DFT results

crystal, space group, method, result
HfTiC, #156, r2SCAN meta-GGA, mean Bader effective charge QB of Hf 0.94 e; mean Bader effective charge QB of Ti 1.24 e; mean Bader effective charge QB of C -2.18 e
SrY2Al9, #166, r2SCAN meta-GGA, mean Bader effective charge QB of Sr 1.25 e; mean Bader effective charge QB of Y 1.40 e; mean Bader effective charge QB of Al -0.45 e
Rb2Cu2GeCl6, C2/m, r2SCAN+rVV10, mean Bader effective charge QB of Rb 0.88 e; mean Bader effective charge QB of Cu 0.59 e; mean Bader effective charge QB of Ge 1.17 e; mean Bader effective charge QB of Cl -0.69 e
SrCaAu3, #63, r2SCAN meta-GGA, mean Bader effective charge QB of Sr 1.47 e; mean Bader effective charge QB of Ca 1.41 e; mean Bader effective charge QB of Au -0.96 e
La6Ir2SeS3, #12, r2SCAN+rVV10, mean Bader effective charge QB of La 1.59 e; mean Bader effective charge QB of Ir -1.91 e; mean Bader effective charge QB of Se -1.38 e; mean Bader effective charge QB of S -1.44 e
TaMn2Ga5, I4/mmm, r2SCAN meta-GGA, mean Bader effective charge QB of Ta 0.72 e; mean Bader effective charge QB of Mn 0.29 e; mean Bader effective charge QB of Ga -0.26 e
Ti2RuCu, #123, r2SCAN meta-GGA, mean Bader effective charge QB of Ti 1.35 e; mean Bader effective charge QB of Ru -1.71 e; mean Bader effective charge QB of Cu -1.00 e
C8H20NiO4P2S4, #14, r2SCAN+rVV10, mean Bader effective charge QB of Ni 0.60 e; mean Bader effective charge QB of H 0.04 e; mean Bader effective charge QB of C 0.21 e; mean Bader effective charge QB of P 2.83 e; mean Bader effective charge QB of O -1.36 e; mean Bader effective charge QB of S -0.81 e
Y3AgAl3Si2, P-62m, r2SCAN meta-GGA, mean Bader effective charge QB of Y 1.55 e; mean Bader effective charge QB of Ag -2.01 e; mean Bader effective charge QB of Al 0.66 e; mean Bader effective charge QB of Si -2.32 e
SrMg2CrN4, #31, r2SCAN meta-GGA, mean Bader effective charge QB of Sr 1.50 e; mean Bader effective charge QB of Mg 1.70 e; mean Bader effective charge QB of Cr 1.84 e; mean Bader effective charge QB of N -1.68 e
La3O2N, #70, r2SCAN meta-GGA, mean Bader effective charge QB of La 1.61 e; mean Bader effective charge QB of O -1.48 e; mean Bader effective charge QB of N -1.87 e
InSnS3, #162, r2SCAN+rVV10, mean Bader effective charge QB of In 1.38 e; mean Bader effective charge QB of Sn 1.14 e; mean Bader effective charge QB of S -0.84 e
TiTa2Fe8Al, P3m1, r2SCAN meta-GGA, mean Bader effective charge QB of Ti 1.36 e; mean Bader effective charge QB of Ta 0.81 e; mean Bader effective charge QB of Fe -0.50 e; mean Bader effective charge QB of Al 1.06 e
La4NiFe3O12, #2, r2SCAN+U, mean Bader effective charge QB of La 2.16 e; mean Bader effective charge QB of Ni 1.38 e; mean Bader effective charge QB of Fe 1.90 e; mean Bader effective charge QB of O -1.31 e
Mg4Ag15In, #123, r2SCAN meta-GGA, mean Bader effective charge QB of Mg 1.57 e; mean Bader effective charge QB of Ag -0.45 e; mean Bader effective charge QB of In 0.43 e
CmMo2O7F, #13, r2SCAN meta-GGA, average Bader charge of Cm 2.31 e; mean Bader effective charge QB of Mo 2.79 e; mean Bader effective charge QB of O -1.02 e; mean Bader effective charge QB of F -0.77 e
VPd3Pt2, Cmmm, r2SCAN meta-GGA, mean Bader effective charge QB of V 1.37 e; mean Bader effective charge QB of Pd -0.14 e; mean Bader effective charge QB of Pt -0.47 e
RaAl2O4, #182, r2SCAN meta-GGA, mean Bader effective charge QB of Ra 1.67 e; mean Bader effective charge QB of Al 2.56 e; mean Bader effective charge QB of O -1.70 e
CaHfZnSb3, P21/m, r2SCAN+rVV10, mean Bader effective charge QB of Ca 1.41 e; mean Bader effective charge QB of Hf 1.54 e; mean Bader effective charge QB of Zn 0.16 e; mean Bader effective charge QB of Sb -1.04 e
ordered Hf3In0.5Ga0.5, #123, r2SCAN meta-GGA, mean Bader effective charge QB of Hf 0.44 e; mean Bader effective charge QB of In -1.29 e; mean Bader effective charge QB of Ga -1.36 e
BaAg2F5, #12, r2SCAN+rVV10, mean Bader effective charge QB of Ag 1.01 e; mean Bader effective charge QB of Ba 1.74 e; mean Bader effective charge QB of F -0.75 e
PtCuZnGa, #216, r2SCAN meta-GGA, mean Bader effective charge QB of Pt -1.19 e; mean Bader effective charge QB of Cu 0.10 e; mean Bader effective charge QB of Zn 0.51 e; mean Bader effective charge QB of Ga 0.58 e
Cs3BrCl2, #164, r2SCAN+rVV10, mean Bader effective charge QB of Cs 0.85 e; mean Bader effective charge QB of Br -0.83 e; mean Bader effective charge QB of Cl -0.86 e
CuSeO3, #11, r2SCAN+U+rVV10, mean Bader effective charge QB of Cu 1.20 e; mean Bader effective charge QB of Se 2.09 e; mean Bader effective charge QB of O -1.10 e